CdPb3S2Se2 (I4/mmm) was studied in r2SCAN+rVV10 (remark: doubtful: it includes the strain energy of another functional's geometry), where its enthalpy of mixing ΔH_mix from the P4/mmm end members Pb2SSe and Cd2SSe equals 27.05 meV per atom.